{"formula": "Fe7Rh2Pd3", "sg": "P-4m2", "xc": "r2SCAN meta-GGA", "formation energy [eV per atom]": -0.10}
{"formula": "orthorhombic CMn3Nb2Ta", "sg": "Fdd2", "xc": "r2SCAN meta-GGA", "formation energy [eV per atom]": -0.29}